clean (100) facet of MgO, ordered monolayer of the sulfonic acid C18H38O3S (R-SO3H → RSO3* + H*, R = octadecyl, H* on a surface anion), 4.55 molecules/nm², 2 per cell
functional: optB88-vdW on rev-vdW-DF2 geometries
remark: this kind of calculation missed its lab check; such changes were mostly too negative
coating-induced work function change Δφ from the vacuum level shift under flat-band conditions: 1.30 eV

pristine (0001) face of the α polymorph of Al2O3, ordered monolayer of the thiol C18H38S (R-SH → RS* + H*, R = octadecyl, H* on a surface anion), 5.11 molecules/nm², 1 per cell
functional: r²SCAN+rVV10 on rev-vdW-DF2 geometries
remark: this kind of calculation missed its lab check; such changes were mostly too negative
coating-induced work function change Δφ from the vacuum level shift under flat-band conditions: 0.80 eV

bare TiN(100), ordered monolayer of the carboxylic acid C8H8O2 (R-COOH → RCOO* + ½ H2, R = benzyl), 4.48 molecules per nm², 2 per cell
functional: BEEF-vdW on rev-vdW-DF2 geometries
remark: this kind of calculation missed its lab check; such changes were mostly too negative
Φ_coated − Φ_uncoated: 0.42 eV

bare Ta(110) surface, ordered monolayer of the sulfonic acid C8H18O3S (R-SO3H → RSO3* + ½ H2, R = octyl), 3.72 molecules/nm², 2 per cell
functional: r²SCAN+rVV10 on rev-vdW-DF2 geometries
remark: this kind of calculation missed its lab check; such changes were mostly too negative; its size may be too small, as electrons may leak into the layer
Φ_coated − Φ_uncoated: -3.52 eV